Simulation summary

Formula	Space group	System	Theory	Remark	Result
CdZn5Te6	P1	neutral Te vacancy (site 3 of 6), 24-atom cell, from the pure elements	DFT (PBEsol)	-	formation energy E$_{f}$ 3.13 eV
Sn$_{4}$S$_{5}$Se$_{3}$	P3m1, no. 156	2D form, thickness 1 layer	PBE+D3(BJ)	-	average nearest-neighbour interatomic distance 2.621 Å; thickness excluding van der Waals radii 3.099 Å; unit cell dimension a 7.451 Å
W$_{2}$Nb$_{2}$S$_{6}$TeSe	Pm, no. 6	-	AM05	doubtful: it includes the strain energy of another functional's geometry	mixing enthalpy with respect to Pmm2 NbWS$_{3}$Te and Pmm2 NbWS$_{3}$Se 2.386 meV atom⁻¹
NiSi	Pmmn	(001) surface, 9.4 Å film	DFT (PBE)	-	average DOS within approximately ±0.2 eV of the Fermi level 0.439 states/eV per atom
K-Sr-Bi compound K$_{5}$Sr$_{2}$Bi$_{3}$	I4/mmm, no. 139	(1 0 0)-oriented surface, film thickness 8.6 Å	DFT (PBEsol)	-	calculated band gap 0.00 eV
NbSSe	P6$_{3}$mc, no. 186	2D form, number of layers: 2	PBE+D3(BJ)	-	average nearest-neighbour interatomic distance 2.510 Å; thickness excluding van der Waals radii 9.420 Å; average interlayer spacing 6.173 Å
hafnium zirconium carbide (HfZrC$_{2}$)	R-3m, no. 166	-	DFT (PBEsol)	-	average DOS within approximately ±0.4 eV of the Fermi level 0.158 states/eV per atom
C16 RhZr$_{2}$	-	substitutional palladium on the rhodium site (Pd$_{Rh}$), 1 of 8 replaced	DFT (PBEsol)	-	average DOS within approximately ±0.4 eV of the Fermi level 1.235 states/eV per atom
Fe-Co compound Fe$_{4}$Co	I4/m, no. 87	(1 1 0)-oriented surface, film thickness 9.0 Å	BLYP	-	work function φ 3.32 eV
gallium aluminum antimonide (Ga$_{2}$AlSb$_{3}$)	P3m1, no. 156	neutral vacant gallium site (Va$_{Ga}$) (site 1 of 2), 24-atom host supercell, chemical potentials taken from the elemental phases	PET-OMAD-S+D3(BJ) (machine-learned potential)	-	formation energy E$_{f}$ 2.08 eV
Al2InGa3As6	Cm	-	hybrid DFT (HSE06)	-	calculated band gap 1.45 eV
rhombohedral Al$_{4}$C$_{3}$	-	substitutional silicon on the aluminum site (Si$_{Al}$) (site 1 of 2), 1 of 16 replaced	DFT (LDA)	doubtful	total magnetization of the cell 0.001 μ_B; highest spin magnetic moment among all atomic sites 0.000 μ_B
IrSn2	Fm-3m	Cd substituting for Sn, 1 in 16	MACE-MPA-0 (machine-learned potential)	-	substitutional energy 0.57 eV
gallium aluminum oxide (GaAlO$_{3}$)	Pmn2$_{1}$, no. 31	(1 0 0)-oriented surface, film thickness 6.1 Å	DFT (PBEsol)	doubtful: the cells may differ in a second way, such as a distortion that only some of them made, so their differences needn't come from the stated change	EA 4.15 eV
ZnSiN$_{2}$	P3m1, no. 156	(11-20)-oriented surface, film thickness 9.1 Å	optB88-vdW	-	surface energy 1.15 J/m²
manganese bismuth telluride (MnBi$_{2}$Te$_{4}$)	R-3m, no. 166	neutral bismuth antisite on the tellurium site (Bi$_{Te}$) (next to 3 Bi), 28-atom supercell	PBE+rVV10L+U	doubtful: the moment doesn't fit the electron count, so bands are partly filled on this k-mesh	total magnetization of the cell 19.22 μ_B; highest spin magnetic moment among all atomic sites 4.528 μ_B
rock-salt HfN	Fm-3m, no. 225	(0 0 1)-oriented surface, film thickness 11.3 Å	DFT (PBEsol)	-	average nearest-neighbour interatomic distance 2.211 Å; film thickness (nucleus to nucleus) 9.171 Å; minimum nearest-neighbour distance 2.151 Å
Ti2CN	P-3m1	(10-10) surface, 7.8 Å film	DFT (PBE)	-	average nearest-neighbour interatomic distance 2.084 Å; film thickness (nucleus to nucleus) 6.359 Å; minimum nearest-neighbour distance 2.049 Å
TaRhTe4	-	sheet	RPBE	-	calculated band gap 0.00 eV
thallium sodium fluoride (TlNaF$_{2}$)	R-3m, no. 166	-	DFT (PBEsol)	-	calculated minimum direct band gap 2.825 eV
K2O	P-3	(0001) surface, 4.5 Å film	PBE+D3(BJ)	-	EA 1.10 eV
InBPAs	P3m1, no. 156	(11-20)-oriented surface, film thickness 3.7 Å	PBEsol+D3(BJ)	-	ionization potential 5.38 eV
Al$_{2}$InAsSb$_{2}$	P3m1, no. 156	(11-20)-oriented surface, film thickness 6.6 Å	DFT (LDA)	-	EA 4.76 eV
In$_{5}$As$_{3}$Sb$_{2}$	Imm2, no. 44	(1 0 0)-oriented surface, film thickness 4.5 Å	DFT (PBE)	-	surface energy 0.32 J/m²
AgCuO	P4322	-	optB88-vdW	-	calculated minimum direct band gap 0.247 eV
Al$_{2}$InPAs$_{2}$	Imm2, no. 44	-	RPBE+D3	-	calculated largest gap near E$_{F}$ 1.240 eV; calculated occupied-unoccupied gap 1.240 eV
Li-Be-Ir-Cu compound LiBeIrCu	F-43m, no. 216	(1 1 0)-oriented surface, film thickness 7.8 Å	DFT (PBEsol)	-	surface energy 1.49 J/m²
C15b SnCu$_{4}$Mg	-	substitutional gallium on the magnesium site (Ga$_{Mg}$), 1 of 4 replaced	DFT (PBEsol)	-	substitutional energy 0.83 eV
MoWSTe$_{3}$	Pmc2$_{1}$, no. 26	2D form, thickness 1 layer	PBE0@PBE	doubtful	EA 2.91 eV
Ni$_{2}$SeTe	P4mm, no. 99	2D form, number of layers: 2	DFT (LDA)	-	average DOS within approximately ±0.2 eV of the Fermi level 0.991 states/eV per atom
Ir-Cu compound IrCu$_{5}$	C2/m, no. 12	(1 0 0)-oriented surface, film thickness 6.3 Å	DFT (r2SCAN)	-	calculated band gap 0.00 eV
cadmium telluride (CdTe)	I-4m2, no. 119	neutral vacant cadmium site (Va$_{Cd}$), Te-rich chemical potentials, 32 atoms per supercell, biaxial ε$_{∥}$ = +0.75% in (001)	MACE-MPA-0 (machine-learned potential)	-	formation energy E$_{f}$ 0.27 eV